Computed values

| Crystal | Space group | System | Theory | Remark | Result |
|---|---|---|---|---|---|
| Mg3BaO4 | Cmmm, no. 65 | - | r²SCAN+rVV10 | doubtful: it includes the strain energy of another functional's geometry | formation energy per atom -2.61 eV per atom |
| GaPd2La | P63/mmc, no. 194 | keeping the ScPd2Ga lattice | r²SCAN | - | bulk resistivity at room temperature 16.2 uOhm cm |